With PBEsol, we obtain for C$_{\mathrm{i}}^{0}$ in orthorhombic silicon carbide (SiC) (Imm2) (biaxially strained by -3% in the (110) plane, supercell of 32 atoms, carbon-rich) a formation energy of 7.18 eV. Calculations on a neutral O vacancy (next to 3 In and 1 Mg) in MgCdIn4O8 (F-43m) (28-atom cell, from the pure elements) with RPBE (remark: doubtful: it includes the strain energy of another functional's geometry) yield a formation energy of 3.93 eV. Calculations on Pd$_{\mathrm{Ni}}^{0}$ in trigonal NiPdSi (P31m) (27-atom supercell, referenced to the pure elements) with PET-OMat-S (machine-learned potential) yield a formation energy of -0.02 eV. With SevenNet-0 (machine-learned potential), we obtain for V$_{\mathrm{Si}}^{0}$ (next to 4 Ni, 2 Pt and 2 Si) in orthorhombic NiPtSi$_2$ (Pmc2$_1$) (32-atom supercell, referenced to the pure elements) a formation energy of 1.05 eV. With SevenNet-l3i5 (machine-learned potential), we obtain for V$_{\mathrm{As}}^{0}$ in wurtzite gallium arsenide (P6$_3$mc) (36-atom supercell, As-rich conditions) a formation energy of 2.54 eV. With PBE, we obtain for V$_{\mathrm{Al}}^{0}$ in tetragonal AlCu (P4/mmm) (biaxially strained by +1.5% in the (001) plane, supercell of 32 atoms, copper-rich) (remark: doubtful: it includes the strain energy of another functional's geometry) a formation energy of -0.13 eV. Calculations on Ge$_{\mathrm{Si}}^{0}$ (site 1 of 13) in monoclinic GeSi$_{13}$ (Cm) (42-atom supercell, Si-rich conditions) with PBEsol yield a formation energy of 0.00 eV. Calculations on V$_{\mathrm{F}}^{0}$ in rutile magnesium fluoride (P4$_2$/mnm) (biaxially strained by +1.5% in the (001) plane, supercell of 24 atoms, fluorine-rich) with PBE yield a formation energy of 6.79 eV. With revPBE, we obtain for a neutral S vacancy (next to 3 W) in WSnS2Se2 (P3m1) (24-atom cell, from the pure elements) (remark: doubtful: it includes the strain energy of another functional's geometry) a formation energy of 3.41 eV. Calculations on N$_{\mathrm{i}}^{0}$ in aluminum nitride (AlN) (biaxially strained by -0.5% in the (0001) plane, supercell of 36 atoms, nitrogen-rich) with MACE-MPA-0 (machine-learned potential) yield a formation energy of 3.99 eV. With PBEsol+D3(BJ), we obtain for V$_{\mathrm{Si}}^{0}$ (site 3 of 5) in monoclinic GeN$_8$Si$_5$ (Pm) (28-atom supercell, referenced to the pure elements) (remark: doubtful: it includes the strain energy of another functional's geometry) a formation energy of 12.13 eV. Calculations on V$_{\mathrm{Si}}^{0}$ in hexagonal silica (SiO$_2$) (P6$_3$22) (36-atom supercell, O-rich conditions) with r2SCAN (remark: doubtful: it includes the strain energy of another functional's geometry) yield a formation energy of 8.47 eV. With PET-OMat-S (machine-learned potential), we obtain for V$_{\mathrm{Al}}^{0}$ (site 2 of 6) in monoclinic Al$_6$AsP$_5$ (Pm) (24-atom supercell, referenced to the pure elements) a formation energy of 4.93 eV. With MACE-MPA-0 (machine-learned potential), we obtain for V$_{\mathrm{Sb}}^{0}$ in orthorhombic K$_2$NbO$_6$Sb (Pmm2) (40-atom supercell, referenced to the pure elements) a formation energy of 10.27 eV. With PBEsol, we obtain for Mo$_{\mathrm{W}}^{0}$ in hexagonal MoSe$_4$W (P$\bar{6}$m2) (24-atom supercell, referenced to the pure elements) (remark: doubtful: it includes the strain energy of another functional's geometry) a formation energy of -0.34 eV. Calculations on V$_{\mathrm{Si}}^{0}$ (next to 3 W and 6 Zr) in trigonal SiWZr (P31m) (27-atom supercell, referenced to the pure elements) with r2SCAN yield a formation energy of 3.70 eV. Calculations on Si$_{\mathrm{Ge}}^{0}$ in tetragonal GeSiSn$_2$ (P$\bar{4}$m2) (referenced to the elemental phases, 32 atoms per supercell, biaxial ε$_∥$ = +0.5% in (001)) with PBE+D3 (remark: doubtful: it includes the strain energy of another functional's geometry) yield a formation energy of 0.20 eV. Calculations on V$_{\mathrm{Se}}^{0}$ (next to 1 Hf and 2 Zr) in monoclinic Hf$_2$Se$_6$Zr (C2/m) (27-atom supercell, referenced to the pure elements) with MACE-MPA-0+D3(BJ) (machine-learned potential) yield a formation energy of 2.57 eV. With PBEsol, we obtain for Zr$_{\mathrm{Ti}}^{0}$ (site 4 of 6) in monoclinic Ti$_3$Zr$_2$ (Cm) (30-atom supercell, Ti-rich conditions) a formation energy of -0.05 eV. Calculations on N$_{\mathrm{i}}^{0}$ in monoclinic B$_2$NP (Cm) (36-atom supercell, referenced to the pure elements) with PBEsol yield a formation energy of 2.35 eV. Calculations on Ti$_{\mathrm{Si}}^{0}$ in C54-titanium disilicide (36-atom supercell, Si-rich conditions) with r2SCAN (remark: doubtful: it includes the strain energy of another functional's geometry) yield a formation energy of 2.48 eV. With LDA, we obtain for a neutral As vacancy (site 1 of 2) in Ga5P2As3 (Cm) (30-atom cell, from the pure elements) (remark: doubtful: it includes the strain energy of another functional's geometry) a formation energy of 3.49 eV. With PBE+D3(BJ), we obtain for a neutral Ga-on-In antisite (6-fold site) in InGaO3 (Cm) (30-atom cell, from the pure elements) (remark: doubtful: it includes the strain energy of another functional's geometry) a formation energy of -0.93 eV. With SevenNet-l3i5 (machine-learned potential), we obtain for a neutral Cd vacancy (next to 3 S and 1 Se) in CdZnSSe (P3m1) (32-atom cell, from the pure elements) a formation energy of 3.01 eV.